With PBEsol, we obtain for intermetallic HfPd2Mn (space group I4/mmm, No. 139) a density of states within about 0.2 eV of the Fermi energy of 0.701 states/eV per atom, a mean magnitude of the group velocity on the Fermi surface of 4.110 10⁵ m/s, a spin polarization near EF of -53.50 %, a largest local spin magnetic moment μ_spin of 3.381 μB, a νH of 0.317 and a longitudinal sound speed in the polycrystalline material of 4.653 km s⁻¹.
With optPBE-vdW, we obtain for MgAs2 (space group Pna21) a calculated energy gap of 1.12 eV.
Calculations on Ba2TaO4 (barium tantalum oxide) (space group I4/mmm, No. 139) (under 4 GPa) with HSE06 (remark: without LO-TO splitting) yield an ω_max(Γ) of 577 cm⁻¹.
Calculations on Cu2Zn4GeSi (space group P-6m2) with HSE06 yield a formation energy from the elements of 0.16 eV/atom.
Calculations on ZrMo2AlN4 (zirconium molybdenum aluminum nitride) (space group P3m1, No. 156) with HSE06 yield a calculated energy gap of 0.00 eV.
With DD-RSH-CAM+SOC, we obtain for Br4ClCs2ITi (space group I4mm, No. 107) a calculated energy gap of 3.42 eV.
With r2SCAN+D3(BJ), we obtain for AsPO2F6 (space group P-1) (at 2 GPa) a lattice parameter along the a axis of 5.218 Å, a b-axis length of 6.714 Å, a length of lattice vector c of 6.905 Å, a density of 3.578 g/cm³, an average nearest-neighbor distance of 1.607 Å and a shortest F nearest-neighbour distance of 1.507 Å.
With HSE06, we obtain for B19 WIr (space group Pmma) (remark: doubtful: it includes the strain energy of another functional's geometry) a formation energy from the elements of -0.33 eV/atom.